DFT results

| Compound | System | Method | Remark | Result |
|---|---|---|---|---|
| low-density amorphous InGaZnO4 (5.53 g/cm³) | O atom (bonded to 1 In and 2 Ga; 2.57 Å from the defect) at interstitial H (charge -1; as a hydroxyl; nearest metals Ga at 2.4 Å, In at 2.6 Å, In at 2.7 Å, Ga at 2.7 Å and Ga at 2.9 Å) | HSE06 on r2SCAN geometries | such values missed their lab check; a learned potential made the glass; metals trap two of the electrons, and in HSE06 such forms are almost never as stable as charge +1 | C_Q (e²qQ/h) of ¹⁷O 5.17 MHz |
| non-crystalline In–Ga–Zn oxide with [In]:[Ga]:[Zn] = 1:2:1 | O atom (bonded to 1 In and 2 Ga at 1.83 to 2.32 Å), pristine, quenched model 4 | r2SCAN meta-GGA | such values missed their lab check; a learned potential made the glass | C_Q (e²qQ/h) of ¹⁷O 6.37 MHz; quadrupolar asymmetry 0.37 |
| non-crystalline In–Ga–Zn oxide with [In]:[Ga]:[Zn] = 2:1:1 | O atom (bonded to 2 In and 2 Zn; 3.41 Å from the defect) at interstitial H (charge -1; as H on metal; nearest metals In at 1.8 Å, In at 2.3 Å, Zn at 2.4 Å, Zn at 3.0 Å and Zn at 3.1 Å) | r2SCAN meta-GGA | such values missed their lab check; a learned potential made the glass; usually not the lowest form at this charge | C_Q (e²qQ/h) of ¹⁷O -2.70 MHz; quadrupolar asymmetry 0.56 |
| non-crystalline In–Ga–Zn oxide with [In]:[Ga]:[Zn] = 3:2:1 | O atom (bonded to 1 In, 2 Ga and 1 Zn; 2.38 Å from the defect) at an O vacancy holding one H (charge -1; as H on metal; the missing O was bonded to 2 In and 2 Ga; nearest metals Ga at 2.0 Å, In at 2.1 Å, In at 2.2 Å, Ga at 2.2 Å and In at 3.5 Å) | r2SCAN meta-GGA | such values missed their lab check; a learned potential made the glass; metals trap two of the electrons, and in HSE06 such forms are almost never as stable as charge +1; the sign means little, as η is near 1 | C_Q (e²qQ/h) of ¹⁷O -2.31 MHz; quadrupolar asymmetry 0.94 |
| amorphous In-Ga-Zn oxide (In:Ga:Zn = 3:1:1) | O atom (bonded to 2 In and 2 Zn; 3.81 Å from the defect) at an O vacancy (charge +2; the missing O was bonded to 3 In; nearest metals In at 2.1 Å, In at 2.2 Å, In at 2.3 Å, In at 3.2 Å and In at 3.3 Å) | LAK on r2SCAN geometries | such values missed their lab check; a learned potential made the glass | C_Q (e²qQ/h) of ¹⁷O 2.11 MHz |
| non-crystalline In–Ga–Zn oxide with [In]:[Ga]:[Zn] = 1:1:2 | O atom (bonded to 1 Ga and 2 Zn; 3.81 Å from the defect) at interstitial H (charge +1; as a hydroxyl; nearest metals Ga at 2.4 Å, Zn at 2.6 Å, Zn at 2.8 Å, Ga at 2.8 Å and In at 3.0 Å) | LAK on r2SCAN geometries | such values missed their lab check; a learned potential made the glass | C_Q (e²qQ/h) of ¹⁷O 5.83 MHz |
| amorphous In-Ga oxide (In:Ga = 2:1) | O atom (bonded to 2 In and 1 Ga; 3.78 Å from the defect) at an O vacancy (charge 0; the missing O was bonded to 2 In and 1 Ga; nearest metals In at 1.5 Å, In at 1.8 Å, Ga at 1.9 Å, Ga at 3.5 Å and In at 3.6 Å) | HSE06 on r2SCAN geometries | such values missed their lab check; a learned potential made the glass | C_Q (e²qQ/h) of ¹⁷O 5.84 MHz |
| amorphous gallium zinc oxide with an atomic Ga:Zn ratio of 1:2 | O atom (neighbours Ga at 1.93 Å (which has 4 O), Ga at 1.97 Å (4 O), Zn at 2.05 Å (4 O), Ga at 2.08 Å (4 O); 2.69 Å from the defect) at an O vacancy (charge +2; the missing O was bonded to 2 Ga and 2 Zn; nearest metals Ga at 2.1 Å, Zn at 2.4 Å, Zn at 2.8 Å, Ga at 3.0 Å and Zn at 3.4 Å) | LAK on r2SCAN geometries | such values missed their lab check; a learned potential made the glass; includes a lasting rearrangement of the glass | C_Q (e²qQ/h) of ¹⁷O -2.26 MHz; quadrupolar asymmetry 0.71 |
| amorphous In-Ga-Zn oxide (In:Ga:Zn = 4:2:3) | O atom (bonded to 1 In, 1 Ga and 1 Zn; 3.17 Å from the defect) at an O vacancy holding two H (charge +2; as one H on metal and a hydroxyl; the missing O was bonded to 3 In and 1 Zn; nearest metals In at 2.0 Å, Zn at 2.1 Å, In at 2.3 Å, In at 2.7 Å and Ga at 3.1 Å) | HSE06 on r2SCAN geometries | such values missed their lab check; a learned potential made the glass | C_Q (e²qQ/h) of ¹⁷O 5.25 MHz |
| non-crystalline In–Ga–Zn oxide with [In]:[Ga]:[Zn] = 4:1:1 | O atom (bonded to 2 In, 1 Ga and 1 Zn; 3.84 Å from the defect) at an O vacancy holding two H (charge 0; as two H on metals; the missing O was bonded to 3 In and 1 Ga; nearest metals In at 2.2 Å, In at 2.2 Å, In at 2.2 Å, Ga at 2.3 Å and In at 3.1 Å) | r2SCAN meta-GGA | such values missed their lab check; a learned potential made the glass | C_Q (e²qQ/h) of ¹⁷O -2.01 MHz; quadrupolar asymmetry 0.56 |
| amorphous In-Ga-Zn oxide (In:Ga:Zn = 1:3:2) | O atom (bonded to 2 Ga and 1 Zn; 2.59 Å from the defect) at an O vacancy holding one H (charge +1; as H on metal; the missing O was bonded to 1 In and 3 Ga; nearest metals Ga at 1.6 Å, Ga at 2.3 Å, In at 2.4 Å, Ga at 2.5 Å and Ga at 3.1 Å) | HSE06 on r2SCAN geometries | such values missed their lab check; a learned potential made the glass; the sign means little, as η is near 1 | C_Q (e²qQ/h) of ¹⁷O -5.78 MHz |
| amorphous indium zinc oxide with an atomic In:Zn ratio of 1:1 | O atom (bonded to 2 In and 1 Zn; 3.44 Å from the defect) at interstitial H (charge +1; as a hydroxyl; nearest metals In at 2.6 Å, In at 2.6 Å, In at 2.7 Å, In at 2.8 Å and In at 2.8 Å) | r2SCAN meta-GGA | such values missed their lab check; a learned potential made the glass; includes a lasting rearrangement of the glass | C_Q (e²qQ/h) of ¹⁷O 5.25 MHz; quadrupolar asymmetry 0.36 |
| non-crystalline In–Ga–Zn oxide with [In]:[Ga]:[Zn] = 1:4:1 | O atom (bonded to 2 In and 2 Ga; 3.79 Å from the defect) at interstitial H (charge -1; as a hydroxyl; nearest metals Ga at 2.4 Å, Ga at 2.5 Å, Ga at 2.9 Å, In at 3.1 Å and Ga at 3.3 Å) | r2SCAN meta-GGA | such values missed their lab check; a learned potential made the glass; metals trap two of the electrons, and in HSE06 such forms are almost never as stable as charge +1 | C_Q (e²qQ/h) of ¹⁷O -2.14 MHz; quadrupolar asymmetry 0.57 |
| non-crystalline In–Ga–Zn oxide with [In]:[Ga]:[Zn] = 2:1:3 | O atom (bonded to 2 In and 1 Ga; 3.48 Å from the defect) at an O vacancy (charge +2; the missing O was bonded to 2 In and 2 Zn; nearest metals Zn at 2.5 Å, Zn at 2.5 Å, In at 2.5 Å, In at 3.0 Å and Zn at 3.1 Å) | HSE06 on r2SCAN geometries | such values missed their lab check; a learned potential made the glass | C_Q (e²qQ/h) of ¹⁷O 5.59 MHz |
| non-crystalline In–Ga–Zn oxide with [In]:[Ga]:[Zn] = 1:1:4 | O atom (bonded to 1 In, 1 Ga and 2 Zn; to 2 In, 1 Ga and 1 Zn without the defect; 2.93 Å from the defect) at an O vacancy holding one H (charge -1; as H on metal; the missing O was bonded to 1 Ga and 3 Zn; nearest metals Ga at 1.7 Å, Zn at 2.0 Å, Zn at 2.5 Å, Zn at 2.6 Å and Zn at 3.3 Å) | HSE06 on r2SCAN geometries | such values missed their lab check; a learned potential made the glass; it may ionize in a larger cell; metals trap two of the electrons, and in HSE06 such forms are almost never as stable as charge +1; includes a lasting rearrangement of the glass | C_Q (e²qQ/h) of ¹⁷O -2.22 MHz |
| non-crystalline In–Ga–Zn oxide with [In]:[Ga]:[Zn] = 3:1:2 | O atom (bonded to 1 In and 2 Ga; 2.80 Å from the defect) at interstitial H (charge -1; as H on metal; nearest metals Ga at 1.8 Å, In at 1.8 Å, Zn at 2.9 Å, In at 3.0 Å and In at 3.3 Å) | LAK on r2SCAN geometries | such values missed their lab check; a learned potential made the glass; usually not the lowest form at this charge | C_Q (e²qQ/h) of ¹⁷O 4.89 MHz |